Calculated properties

Formula, Space group, Functional, Result
Zn3Al2O6, "R3m, rhombohedral", r2SCAN, incompressibility 185 GPa
Mg3(BO3)F3, P63/m, DD-r2SCANH, calculated energy gap 10.54 eV
Ga5P3Se3(010) surface, "Pmm2, orthorhombic", r2SCAN+rVV10, surface formation energy 0.79 J/m²
Ga2Al2Sb2O9, "Pbam, orthorhombic", r2SCAN+U, formation energy -2.35 eV per atom